Simulation summary

optB88-vdW predicts that Al(Zn) (site 1 of 2) in Zn2GeO4 (R-3) (1 out of 12) (remark: doubtful: it includes the strain energy of another functional's geometry) has a substitution energy of -2.59 eV.